formula	space group	method	result
EuIrAgH$_6$	F$\bar{4}$3m, #216	DFT-r2SCAN	main component V$_{zz}$ of the EFG tensor at Eu 0.00 ×10²¹ V/m²; main component V$_{zz}$ of the EFG tensor at Ir 0.00 ×10²¹ V/m²; main component V$_{zz}$ of the EFG tensor at Ag 0.00 ×10²¹ V/m²; main component V$_{zz}$ of the EFG tensor at H 1.10 ×10²¹ V/m²; H quadrupolar asymmetry parameter η$_Q$ 0.28; abs(C$_Q$) for H 0.076 MHz
Ca$_4$NS	P2/m, #10	r2SCAN+rVV10	main component V$_{zz}$ of the EFG tensor at N -0.24 ×10²¹ V/m²; N quadrupolar asymmetry parameter η$_Q$ 0.24; abs(C$_Q$) for N 0.119 MHz; frequency of the uppermost N NQR line 0.096 MHz; main component V$_{zz}$ of the EFG tensor at S 1.45 ×10²¹ V/m²; S quadrupolar asymmetry parameter η$_Q$ 0.71
Sr$_5$YTe$_6$	C2/m, #12	r2SCAN+rVV10	main component V$_{zz}$ of the EFG tensor at Y 0.13 ×10²¹ V/m²; Y quadrupolar asymmetry parameter η$_Q$ 0.79
Ca$_4$PdAu$_3$	I4/mmm, #139	DFT-r2SCAN	main component V$_{zz}$ of the EFG tensor at Ca -0.31 ×10²¹ V/m²; Ca quadrupolar asymmetry parameter η$_Q$ 0.96; abs(C$_Q$) for Ca 0.307 MHz; frequency of the uppermost Ca NQR line 0.059 MHz; main component V$_{zz}$ of the EFG tensor at Pd -1.12 ×10²¹ V/m²; Pd quadrupolar asymmetry parameter η$_Q$ 0.00
Cs$_2$CrCl$_5$·4H$_2$O	C2/c, #15	r2SCAN+U	main component V$_{zz}$ of the EFG tensor at Cs -1.59 ×10²¹ V/m²; Cs quadrupolar asymmetry parameter η$_Q$ 0.32; abs(C$_Q$) for Cs 0.132 MHz; frequency of the uppermost Cs NQR line 0.028 MHz; main component V$_{zz}$ of the EFG tensor at Cr 1.12 ×10²¹ V/m²; Cr quadrupolar asymmetry parameter η$_Q$ 0.88
FrAuThTe$_3$	Cmcm, #63	r2SCAN+rVV10	main component V$_{zz}$ of the EFG tensor at Fr 9.74 ×10²¹ V/m²; Fr quadrupolar asymmetry parameter η$_Q$ 0.52; main component V$_{zz}$ of the EFG tensor at Th 8.49 ×10²¹ V/m²; Th quadrupolar asymmetry parameter η$_Q$ 0.46; abs(C$_Q$) for Th 638 MHz; frequency of the uppermost Th NQR line 184 MHz
C$_{21}$H$_{14}$INO$_2$S	P$\bar{1}$, #2	r2SCAN+rVV10	main component V$_{zz}$ of the EFG tensor at N -6.30 ×10²¹ V/m²; N quadrupolar asymmetry parameter η$_Q$ 0.53; abs(C$_Q$) for N 3.12 MHz; frequency of the uppermost N NQR line 2.75 MHz; main component V$_{zz}$ of the EFG tensor at S 3.01 ×10²¹ V/m²; S quadrupolar asymmetry parameter η$_Q$ 0.27
TbCoSi$_2$	Cmcm, #63	DFT-r2SCAN	main component V$_{zz}$ of the EFG tensor at Co -0.62 ×10²¹ V/m²; Co quadrupolar asymmetry parameter η$_Q$ 0.15; abs(C$_Q$) for Co 6.27 MHz; frequency of the uppermost Co NQR line 1.34 MHz